DFT results

hexagonal BN, N–H complex (N_B–H_i), at the measured lattice, charge -2, spin 1/2, about C1 symmetry, nucleus: B with 4 N at 1.48 to 1.51 Å, 1.5 Å from the atom with the most spin by DD-PBE0 on HSE06 geometries → isotropic component of the boron-11 hyperfine interaction -12.9 MHz, ¹¹B anisotropic hyperfine constant b (A∥ = a + 2b) 2.29 MHz, nuclear quadrupole coupling constant of ¹¹B -1.07 MHz, atomic spin population (Voronoi partitioning) -0.001 electrons